compound	symmetry	system	theory	remark	result
CuAl2	I4/mcm	S trapped at a vacancy of Al, S next to 4 Al and 2 Cu, including the vacancy's formation, S taken from H2S with release of H2, removed Al referred to the pure element	r2SCAN	not checked against measurements	solution energy (without zero-point energy) 0.66 eV; solution energy (with zero-point energy) 0.57 eV
AlNi	Pm3̄m	Pd_{Ni} defect	optB86b-vdW on r2SCAN geometries	not checked against measurements	solution energy (against bulk Pd and bulk Ni) -0.18 eV
extra Ga atom in ordinary-density amorphous SiO₂ built by bond switching	-	q = +3, midgap Fermi level, mean over the most stable site in each supercell	DD-PBE0 on r2SCAN geometries	not checked against measurements; the glass is a bond-switching model	solution energy (against a free Ga atom) 2.40 eV
amorphous W₄N with one added Ta atom	-	geometry-optimized from the largest cavities, site average	PBEsol on r2SCAN geometries	not checked against measurements; a learned potential made the glass	solution energy (against bulk Ta) 0.18 eV
amorphous Ta₂N with one added Ir atom	-	geometry-optimized from the largest cavities, site average	PBEsol on r2SCAN geometries	not checked against measurements; a learned potential made the glass	solution energy (against bulk Ir) -0.72 eV
HfB2	P6/mmm	Cu on B's site, rich limits set by the pure elements or spontaneous vacancies, ignoring other compounds	optB86b-vdW on r2SCAN geometries	not checked against measurements; may not be converged with the cell's size	solution energy (Hf-rich, Cu from bulk Cu) 0.95 eV; solution energy (B-rich, Cu from bulk Cu) 2.51 eV
Os	P63/mmc	interstitial O, most stable site, O next to 4 Os, O taken from H2O with release of H2	r2SCAN	this method missed its lab check on heats of solution	solution energy (without zero-point energy) 5.02 eV; solution energy (with zero-point energy) 4.85 eV
amorphous Zr₂Al₂O₇ with one added Cu atom	-	q = +1, midgap Fermi level, mean over the most stable site in each supercell	r2SCAN	not checked against measurements; a learned potential made the glass; the glass settled further in some cells	solution energy (against bulk Cu) 1.12 eV; solution energy (against a free Cu atom) -2.78 eV
densified amorphous SiO2	-	one triplet O2 molecule, at one cell's lowest site, centred 2.8 Å from the nearest atom of the undisturbed glass, closest contact O to O 2.69 Å	PBE0-D3(BJ) on r2SCAN+rVV10 geometries	not checked against measurements; the glass is a bond-switching model; the search can miss sites where the gas takes an electron or reacts	solution energy (from the free gas, negative if bound) 0.07 eV
Mo	Im-3m	Rh on Mo's site	RPBE on r2SCAN geometries	not checked against measurements	solution energy (against bulk Rh) 0.52 eV
ZrN	Fm3̄m	Cl trapped at a vacancy of N, 6 Zr and 12 N around the Cl atom, energy to form the vacancy counted, Cl₂ gas as the Cl source, removed N placed in a pure N reservoir	r2SCAN+rVV10 on rescaled r2SCAN geometries	not checked against measurements	solution energy (without zero-point energy) 4.25 eV; solution energy (with zero-point energy from r2SCAN) 4.30 eV
WSi₂	I4/mmm	Sn_{Si} defect	PBEsol on r2SCAN geometries	not checked against measurements; may not be converged with the cell's size	solution energy (against bulk Sn and bulk Si) 2.33 eV
amorphous-phase Si₃N₄	-	one H2 molecule, min.-energy site, 1 cell, d(center–nearest atom) = 2.55 Å in pristine glass, min. contact d(H···N) = 2.20 Å	rev-vdW-DF2 on r2SCAN+rVV10 geometries	not checked against measurements; a learned potential made the glass; for the intact gas, which may also react with the glass	solution energy (from the free gas, negative if bound) 0.08 eV
Ti₂N	P4₂/mnm	Sn_{Ti} defect	optB86b-vdW on r2SCAN geometries	not checked against measurements	solution energy (against bulk Sn and bulk Ti) 3.93 eV
organosilicate glass (SiCOH) with one methyl group to three Si (modelled as Si30C10O55H30)	-	one CO molecule, at one cell's lowest site, centred 2.81 Å from the nearest atom of the undisturbed glass, closest contact C to H 2.87 Å	rev-vdW-DF2 on r2SCAN+rVV10 geometries	not checked against measurements; the glass is a bond-switching model	solution energy (from the free gas, negative if bound) -0.24 eV
amorphous-phase Al₃O₃N	-	one Ar atom, min.-energy site, 1 cell, d(center–nearest atom) = 2.48 Å in pristine glass, min. contact d(Ar···O) = 2.71 Å	r2SCAN+rVV10	not checked against measurements; a learned potential made the glass	solution energy (from the free gas, negative if bound) 0.97 eV; zero-point correction to the solution energy 0.03 eV
an extra Co atom in amorphous SiO2	-	charge +2, Fermi level at mid-gap, mean over cells' lowest sites	HSE06 on r2SCAN geometries	not checked against measurements; a learned potential made the glass	solution energy (against a free Co atom) -0.97 eV
Al₃Ti	I4/mmm	Ta_{Al} defect, lowest-energy inequivalent site	RPBE on r2SCAN geometries	not checked against measurements	solution energy (against bulk Ta and bulk Al) 0.67 eV
additional Mo atom in carbon-doped oxide (SiCOH) with one methyl per Si atom	-	q = +2, midgap Fermi level, mean over the most stable site in each supercell	r2SCAN	not checked against measurements; the glass is a bond-switching model	solution energy (against bulk Mo) 6.01 eV; solution energy (against a free Mo atom) 0.40 eV
Ti2AlC	P63/mmc	O trapped at a vacancy of C, O next to 6 Ti, including the vacancy's formation, O taken from O2 gas, removed C referred to the pure element	r2SCAN+rVV10 on rescaled r2SCAN geometries	not checked against measurements	solution energy (without zero-point energy) -3.78 eV; solution energy (with zero-point energy from r2SCAN) -3.75 eV
Si₄₄N₆₂H₂₆ supercell representing amorphous SiN:H with 20 at% H	-	one NH3 molecule, min.-energy site, 1 cell, d(center–nearest atom) = 1.89 Å in pristine glass, min. contact d(H···N) = 1.78 Å	rev-vdW-DF2 on r2SCAN+rVV10 geometries	not checked against measurements; the glass is a bond-switching model; for the intact gas, which may also react with the glass	solution energy (from the free gas, negative if bound) -0.68 eV
TiSi	Pnma	F trapped at a vacancy of Ti, F adjacent to 3 Ti and 3 Si, including the cost of creating the Ti vacancy, relative to gas-phase F₂ and pure titanium	RPBE on rescaled r2SCAN geometries	not checked against measurements	solution energy (without zero-point energy) 1.61 eV; solution energy (with zero-point energy from r2SCAN) 1.63 eV
additional sodium atom in an amorphous SiBCN matrix containing 8% hydrogen	-	q = +1, midgap Fermi level, mean over the most stable site in each supercell	PBEsol on r2SCAN geometries	not checked against measurements; the glass is a bond-switching model; the guest binds to a flaw of the glass in some cells; the glass settled further in some cells	solution energy (against bulk Na) -1.34 eV; solution energy (against a free Na atom) -2.50 eV
an extra Li atom in amorphous Ru50Ta50	-	relaxed from the largest voids, mean over sites	RPBE on r2SCAN geometries	not checked against measurements; a learned potential made the glass	solution energy (against bulk Li) 0.89 eV